Calculated properties

GeIF3 (Cmc21), at a pressure of 3 GPa by r2SCAN+D3(BJ) => mean electron effective mass 0.53 m_e
demicheleite-(Br) (BiSBr) (Pnma) by r2SCAN+D3(BJ) => longest distance from Bi to its first shell of neighbours 3.031 Å
HfZr3Si2Ge2 (Pm) by r²SCAN => formation energy -0.9 eV/atom
PtN2 (Pa-3) by LDA => hole mass (harmonic mean over directions) 0.273 m_e
PbGe3 (P-4m2), +1% (110) biaxial strain by WC => volume 27 Å³/atom
ZnSnO2 (Imma) by evGW0@r2SCAN => theoretical band gap 2.7 eV
Cu5S (C2/m) by PBEsol => lowest optical phonon at the zone centre (negative if imaginary) -86.71 cm⁻¹
Cs4Au2AsP (Amm2), -1.6% [100] uniaxial strain by TASK => mean electron effective mass 0.43 m_e
CdInSbSe (R3m) by r²SCAN (remark: doubtful: the gap is so narrow that the bands may be crossed or inverted) => theoretical band gap 0.1 eV
Ga3Al3N5P (Pmm2), -1% uniaxial strain along [010] by r²SCAN => energy relative to the unstrained cell 0.927 meV/atom, uniaxial stress, positive in tension -2.396 GPa
Sn5Si4C3 (Pm) by r²SCAN (remark: doubtful: the result may have an error that comes from the set-up or the analysis) => mean distance from the Sn site to its first shell of neighbours 2.400 Å
Ba3Pd2Cd2 (Immm) by r²SCAN => density 6.201 g/cm³, mean distance to the nearest neighbour 3.080 Å, lattice constant a 4.568 Å, lattice constant b 4.706 Å, lattice constant c 21.17 Å, mean distance from the Cd site to its 3 nearest neighbours 2.851 Å
Au2NiSn (P4/mmm) by r²SCAN => lowest optical phonon at the zone centre (negative if imaginary) 13.16 cm⁻¹
Zr5TaSi4 (P4/m), +2.4% biaxial strain in the (001) plane by PET-OMAD-S (machine-learned potential) => energy relative to the unstrained cell 13.92 meV/atom, mean in-plane stress, positive in tension 5.170 GPa
CoMn2NbO6 (P1) by PBEsol => volume 10 Å³/atom
HfTiMo2N2 (Pm), +6.75% [001]/[010] shear strain by HSE06 => theoretical band gap 0.0 eV
Ba6NiMn (P-31c) by PBEsol (remark: not the ground state) => formation energy 0.3 eV/atom
Au2TiF6 (P-31m) by r²SCAN (remark: without LO-TO splitting) => highest zone-center phonon frequency 598 cm-1
Ruddlesden-Popper distrontium stannate (I4/mmm) by r²SCAN => formation energy -2.7 eV/atom
Cd7ZnSeTe7 (R3m), +2% (0001) biaxial strain by PBEsol => energy relative to the unstrained cell 5.776 meV/atom, mean in-plane stress, positive in tension 1.431 GPa
Sc2GeS4 (Fd-3m) by SevenNet-0 (machine-learned potential) => volume 23 Å³/atom
Cu2NI (P-6m2) by PBEsol => volume 18 Å³/atom
CoGe (cobalt monogermanide) (P63/mmc), P63/mmc before relaxation by r²SCAN => density of states within about 0.2 eV of the Fermi level 0.536 states/eV per atom, mean Fermi velocity 5.148 10⁵ m/s, energy relative to the C2/m structure 54.37 meV/atom
Ti3Fe2Co (Cm) by MACE-MPA-0 (machine-learned potential) => volume 14 Å³/atom